Calculated properties

[HSE06 on r2SCAN geometries] amorphous form of InGaZnO4, Zn atom (bonded to 5 O; 2.37 Å from the defect) at interstitial H (charge -1; as H on metal; nearest metals Zn at 1.7 Å, In at 1.9 Å, Zn at 2.4 Å, In at 3.1 Å and Ga at 3.5 Å) (remark: such values missed their lab check; a learned potential made the glass; usually not the lowest form at this charge): ⁶⁷Zn quadrupole coupling constant (C_Q) = -12.4 MHz
[r2SCAN meta-GGA] amorphous In-Zn oxide (In:Zn = 1:3), Zn atom (bonded to 3 O; to 4 O without the defect; 2.82 Å from the defect) at an O vacancy holding one H (charge -1; as H on metal; the missing O was bonded to 4 Zn; nearest metals Zn at 1.3 Å, Zn at 1.7 Å, Zn at 1.7 Å, Zn at 2.8 Å and In at 3.3 Å) (remark: such values missed their lab check; a learned potential made the glass; it may ionize in a larger cell; metals trap two of the electrons, and in HSE06 such forms are almost never as stable as charge +1; includes a lasting rearrangement of the glass): ⁶⁷Zn quadrupole coupling constant (C_Q) = 52.9 MHz, quadrupole asymmetry parameter η = 0.17
[r2SCAN meta-GGA] amorphous indium gallium zinc oxide with an atomic ratio of In:Ga:Zn = 1:1:4, Zn atom (bonded to 4 O; 3.24 Å from the defect) at an O vacancy (charge 0; the missing O was bonded to 1 In, 1 Ga and 1 Zn; nearest metals In at 1.9 Å, Zn at 2.0 Å, Ga at 2.0 Å, Zn at 3.2 Å and Zn at 3.3 Å) (remark: such values missed their lab check; a learned potential made the glass; it may ionize in a larger cell): ⁶⁷Zn quadrupole coupling constant (C_Q) = 8.1 MHz, quadrupole asymmetry parameter η = 0.69
[r2SCAN with semicore states] amorphous indium gallium zinc oxide with an atomic ratio of In:Ga:Zn = 2:1:3, Zn atom (bonded to 4 O at 1.91 to 2.22 Å), defect-free, quenched sample 2 (remark: such values missed their lab check; a learned potential made the glass): ⁶⁷Zn quadrupole coupling constant (C_Q) = 31.1 MHz